DFT results

Fd-3m Si_(1−x)B_x with x = 1.85% (9.2×10²⁰ substitutional B atoms per cm³), regularly spaced neutral dopants, constrained to the pristine r2SCAN cell, no SO coupling by LAK on r2SCAN geometries (remark: the same calculation in HSE06 missed its lab check) => calculated doping-induced change in the separation of the host-like conduction and valence band edges -0.015 eV
2H-stacked WS$_{2}$ (P63/mmc) in which arsenic substitutes for 1% of the sulfur atoms (impurity density 3.7×10²⁰ cm⁻³), bulk layered material, ordered neutral dopants, lattice constants fixed at pristine r2SCAN+rVV10 values, SOC neglected by TASK on r2SCAN+rVV10 geometries (remark: the same calculation in HSE06 missed its lab check) => calculated doping-induced change in the separation of the host-like conduction and valence band edges -0.037 eV
In$_{2}$O$_{3}$ (Ia-3) at a substitutional H doping level of 1.9×10²¹/cm³ (4.17% of O positions), regularly spaced neutral dopants, constrained to the pristine r2SCAN cell, no SO coupling by HSE06 on r2SCAN geometries (remark: this method missed its lab check) => calculated doping-induced change in the separation of the host-like conduction and valence band edges 0.320 eV
GaAs (F-43m) with Sn on 3.7% of the Ga sites (8.1×10²⁰ cm⁻³), periodic array of neutral dopants, at the undoped r2SCAN lattice, no spin-orbit coupling by r2SCAN (remark: the same calculation in HSE06 missed its lab check) => calculated doping-induced change in the separation of the host-like conduction and valence band edges -0.035 eV
InGaZnO$_{4}$ (space group R3m) doped with 1.4×10²¹ cm⁻³ Al on 11.1% of the Ga sites, host crystal with unmixed Ga and Zn layers at its undoped r2SCAN lattice constants, regularly spaced neutral dopants, without spin-orbit effects by TASK on r2SCAN geometries (remark: the same calculation in HSE06 missed its lab check) => calculated doping-induced change in the separation of the host-like conduction and valence band edges 0.062 eV
β-Ga2O3 (C2/m) with Hf on 2.5% of the Ga sites (9.5×10²⁰ cm⁻³), periodic array of neutral dopants, site beside 6 O, at the undoped r2SCAN lattice, no spin-orbit coupling by HSE06 on r2SCAN geometries (remark: this method missed its lab check) => calculated doping-induced change in the separation of the host-like conduction and valence band edges -0.031 eV
gallium-doped P6₃mc ZnO with 1.39% substitution on the zinc sublattice (5.9×10²⁰ dopant atoms/cm³), regularly spaced neutral dopants, constrained to the pristine r2SCAN cell, no SO coupling by LAK on r2SCAN geometries (remark: the same calculation in HSE06 missed its lab check) => calculated doping-induced change in the separation of the host-like conduction and valence band edges -0.022 eV
2H-stacked MoSe$_{2}$ (P63/mmc) in which niobium substitutes for 3.12% of the molybdenum atoms (impurity density 5.0×10²⁰ cm⁻³), bulk layered material, ordered neutral dopants, lattice constants fixed at pristine r2SCAN+rVV10 values, SOC neglected by TASK on r2SCAN+rVV10 geometries (remark: the same calculation in HSE06 missed its lab check) => calculated doping-induced change in the separation of the host-like conduction and valence band edges -0.036 eV
rhombohedral (R3m) InGaZnO$_{4}$ in which 6.25% of the In is replaced by W ([W] = 7.7×10²⁰ cm⁻³), crystal with Ga and Zn in separate layers, periodic array of neutral dopants, at the undoped r2SCAN lattice, site symmetry 3m, no spin-orbit coupling by r2SCAN (remark: the same calculation in HSE06 missed its lab check; dopant states pin the Fermi level, so the carrier count is an estimate) => calculated doping-induced change in the separation of the host-like conduction and valence band edges 0.008 eV
4H-SiC (P63mc) with Ge on 1.56% of the Si sites (7.6×10²⁰ cm⁻³), periodic array of neutral dopants, site beside 4 C (hexagonal), at the undoped r2SCAN lattice, site symmetry 3m, no spin-orbit coupling by r2SCAN (remark: the same calculation in HSE06 missed its lab check; another form is close in energy, and other methods may prefer it) => calculated doping-induced change in the separation of the host-like conduction and valence band edges 0.006 eV
GaN (P63mc) with O on 6.25% of the N sites (2.7×10²¹ cm⁻³), periodic array of neutral dopants, at the undoped r2SCAN lattice, no spin-orbit coupling by r2SCAN (remark: the same calculation in HSE06 missed its lab check) => calculated doping-induced change in the separation of the host-like conduction and valence band edges -0.326 eV
Si$_{3}$Ge (space group P-4m2) in which Sb replaces 3.12% of the Ge atoms (3.8×10²⁰ cm⁻³), long-range-ordered alloy, regularly spaced neutral dopants, constrained to the pristine r2SCAN cell, no SO coupling by HSE06 on r2SCAN geometries (remark: this method missed its lab check) => calculated doping-induced change in the separation of the host-like conduction and valence band edges -0.068 eV